DFT results

orthorhombic Ga3P2As (space group #25) was studied in r2SCAN50, where its calculated electronic band gap equals 4.12 eV.
monoclinic BeZn2CdSeTe3 (space group #6) was studied in r²SCAN, where its static dielectric constant κ equals 10.1.
GdSiO (space group C2/m) was studied in r²SCAN, where its hole effective mass (harmonic mean over directions) equals 0.855 m_0, its shear modulus (VRH average) equals 67.16 GPa, its isotropic Young's modulus in the Voigt–Reuss–Hill (VRH) scheme equals 167.2 GPa, its largest on-site spin moment equals 6.905 μB, its Poisson's ratio νH in the Hill approximation equals 0.244 and its polycrystalline longitudinal elastic wave velocity vl equals 5.633 km s⁻¹.
Within HSE, tetragonal TiHfCN (space group #119) is found to have a formation enthalpy of -1.43 eV per atom.
Within HISS, trigonal Mo6B2Ge (space group #149) is found to have a near-Fermi-level density of states (DOS, window half-width ≈ 0.4 eV) of 0.342 states/eV per atom, a frequency of the highest optical mode at Γ in the computed cell of 662.9 cm-1 and a formation energy referenced to the P-31m phases of Mo2Ge and Mo2B of 180.1 meV per atom.
hexagonal CsAlSi (space group #187) was studied in r²SCAN, where its electron effective mass m* equals 0.25 m_0.
rhombohedral CaPdH2 (space group #166) was studied in r²SCAN, where its min. optical phonon freq. at Γ (imag. as negative) equals 124.7 cm-1.
triclinic In3Ga3SeS2Te3 (space group #1) was studied in rVV10, where its calculated electronic band gap equals 0.26 eV.
CdAlAsSe (space group R3m) was studied in GGA-PBEsol, where its average volume per atom equals 25.1 Å³/atom.
Within DD-RSH-CAM, monoclinic ordered Y2Si1.5Ge0.5O7 (space group #6) is found to have a calculated electronic band gap of 8.54 eV.
cubic NbNi5 (space group #216) (at 2 GPa) was studied in GGA-PBEsol, where its average volume per atom equals 11.4 Å³/atom.
Within HSE, monoclinic VPtGe (space group #11) is found to have a calculated electronic band gap of 0.00 eV.